Calculated properties

Compound & System & Functional & Remark & Bader charge of F (ground state) [e] & Bader charge of F (with the core hole, counting its charge) [e] & Adsorbate's gain of Bader electrons with the core hole (which overstates the charge transfer) \\
\hline
(101) surface of α-cristobalite SiO₂ with a single-silanol density of 4.9 nm⁻² & F atom (bonded to Ga) of intact adsorbed GaF3, adsorbate coverage of 0.61 per nm² & r2SCAN on r2SCAN+rVV10 geometries & - & -0.70 & 0.06 & 0.10 \\
Ru(0001) with 1 ML of H in fcc sites & F atom (in ClF; bonded to Cl) of reacted ClF3 (split into ClF2 (on Ru) and F (on Ru)), adsorbate coverage of 0.99 per nm² & r2SCAN on r2SCAN+rVV10 geometries & other products may be lower & -0.47 & 0.03 & 0.73 \\